According to RPBE ΔSCF on r2SCAN+rVV10 geometries, a Ru atom (bonded to 10 C) of gaseous (2,4-dimethylpentadienyl)(ethylcyclopentadienyl)ruthenium (Ru(EtCp)(dmpd)) (isolated gas-phase molecule) (remark: its lab check passed, but lacked some of these elements; less sure for a transition metal in a compound) has a core-level Ru 3d5/2 binding-energy shift (relative to Ru bonded to 10 C in gaseous RuCp2) of -0.16 eV.

According to ωB97M(2)//PBE0-D3(BJ), the gas-phase reaction Ru(CO)4 → Ru(CO)3 + CO (remark: this method missed its lab check) has a bond dissociation enthalpy at 298 K of 171.9 kJ/mol.

At the PBEsol ΔSCF on r2SCAN+rVV10 geometries level, a C atom (bonded to 2 O and C) of intact adsorbed tBuCOOH on bare Cu(111) (coverage 1.14 per nm²) (remark: its lab check passed, but had no case like this) shows a BE(C 1s) relative to the Fermi edge with single-line experimental calibration of 287.47 eV.

At the B3LYP-D4/C-PCM level, the nucleophilic cleavage by F⁻ of the Si–N bond in the Si(NHSiH3)F2-NHSiH3 cluster model of Si3N4 in aqueous media (with 3 extra explicit water molecules and 1 M etchant, via an associative route) (remark: this method missed its lab check; ωB97M-V's Si-N barriers are far below those from measured etch rates) shows a free energy difference at 25 °C between the two points that fix the ωB97M-V barrier (upper minus lower) of 51.5 kJ/mol.

At the r2SCAN on HSE06 geometries level, a v_N center in wurtzite AlN (space group P63mc, No. 186) (charge -2, spin 1/2, about Cs symmetry, nucleus: N with 4 Al at 1.86 to 1.95 Å, 3.51 Å from the atom with the most spin, mean of 2 alike) (remark: in a test radical the isotropic part was over 25% off the all-electron value) shows a ¹⁴N isotropic hyperfine coupling constant of 28.9 MHz and an axial part b of the ¹⁴N hyperfine interaction (A∥ = a_iso + 2b) of 2.44 MHz.

According to CCSD(T)//PBE0-D3(BJ), the gas-phase reaction Sn(dmae)2 → Sn(dmae) + dmae (dmae: 2-dimethylaminoethoxo) (remark: not checked against measurements) has a bond dissociation enthalpy at 298 K of 406.4 kJ/mol.

According to optB88-vdW//rev-vdW-DF2, the reaction Ru(C6H6)(chd)* → Ru(cyclo[CCHCHCHCHCH])(chd)* + H* on Ru(10-15) (chd: 1,3-cyclohexadiene) (remark: the same calculation in rev-vdW-DF2 missed its lab check) has an activation energy from the adsorbed reactant of 0.28 eV and an Ea,app (from the gas-phase reactant) of -3.51 eV.

According to RPBE on rescaled rev-vdW-DF2 geometries, Hf in place of one Ni atom 0.5 Å below the Ni/Si-terminated NiSi(111) surface (axes b < a < c) (remark: the same calculation in rev-vdW-DF2 missed its lab check on pure metals; metastable, as a structure with a displaced host atom lies lower) has a Hf-for-Ni substitutional energy E_subst (reference states: pure solid Hf, pure ferromagnetic solid Ni) of 0.25 eV.

According to B2GP-PLYP-D3(BJ)//ωB97X-D3(BJ), the gas-phase dissociative electron attachment e⁻ + Ru(allyl)Br(CO)2 → Ru(allyl)(CO)2 + Br⁻ (remark: not checked against measurements) has a thermochemical threshold at 0 K of -0.54 eV.

At the DFT-r2SCAN level, the v_Ge–F_i center in α-Ge (total magnetic moment 2 μB for q = -1 and 1 μB for q = -2) (remark: the spin is unsure; a lower electronic state was found; the carrier changes its orbital on the way; such barriers missed their lab check, and real ones can be far lower) shows an electron capture barrier from Marcus theory (initial charge state -1) of 0.00 eV and a ΔEb for h⁺ capture (Marcus), initial charge state -2 of 0.19 eV.

At the scalar-relativistic ωB97M-V level, a free pair of neutral hydrogen and platinum atoms (CM-frame energies, classical scattering off the repulsive wall of the lowest electronic state found) (remark: not checked against measurements) shows a σm at 100 eV of 1.16 Å², a σm at 300 eV of 0.593 Å², a σm at 1000 eV of 0.233 Å² and a σm at 3000 eV of 0.0860 Å².

At the r2SCAN+rVV10//rev-vdW-DF2 level, the reaction CH2CCH* → CH2C* + CH* on Si/Ti-terminated C54-TiSi2(131) (axes a < b < c) (remark: not checked against measurements) shows a reaction energy at infinite separation of the adsorbed species of -0.07 eV.